compound  symmetry  case  method  result
orthorhombic Mn5Ge  Amm2  -  r²SCAN  largest atomic moment 3.74 μB; magnetisation 0.00 T; size of the spin polarisation at Fermi level 0.00 %; lead of parallel spins over the best other order -119 meV per magnetic atom
cubic Ti4Cd2N  Fd-3m  (100) facet  r²SCAN  work function 3.68 eV
Y5HfRh6  Immm  (123) surface  r²SCAN  work function 3.64 eV
murdochite-type Ni6MnO8  Fm-3m  -  GGA-PBEsol  calculated least direct gap 0.77 eV
orthorhombic Ta3GaN  Cmcm  -  r²SCAN  density 14.59 g/cm³; energy above competing phases 48 meV/atom; cohesive energy 7.02 eV/atom; states at Fermi level 0.38 per eV per atom
cubic Sc32AlN32  P-43m  nonmagnetic calculation  r²SCAN  density 4.28 g/cm³; cohesive energy 6.47 eV/atom; states at Fermi level 0.105 per eV per atom
orthorhombic HfMoTc  Imma  -  r²SCAN  bulk modulus 222 GPa
Mo2S3  P21/m  -  r2SCAN+rVV10  shear modulus 69 GPa; Young's modulus 172 GPa
orthorhombic Na2SnBi  Pbcm  (010) facet  r2SCAN+rVV10  surface energy 0.43 J/m2
tetragonal Cu8Sn  I4/mmm  -  r2SCAN+rVV10  net moment 0.00 μB/atom
tetragonal Sr3GeO5  I4cm  neutral oxygen vacancy  r²SCAN  change of the net moment by a vacancy 0.00 μB
orthorhombic Zn2SnGeN4  Pmn2_1  -  HSE  calculated band gap 1.98 eV
monoclinic YNi9Si3  C2/m  -  r²SCAN  density 7.61 g/cm³; energy above competing phases 62 meV/atom; cohesive energy 5.08 eV/atom; states at Fermi level 0.64 per eV per atom
monoclinic Co8Ni3  C2/m  oxygen interstitial defect  r²SCAN  binding energy of one added O atom 0.26 eV; volume that one added O atom takes up 9.9 Å³; change of the cell's net moment with one O atom added 1.02 μB
B20 RuGe  -  -  GGA-PBEsol  energy of formation -0.32 eV/atom
tetragonal Pt5ZnAs  P4/mmm  -  r²SCAN  bulk modulus 215 GPa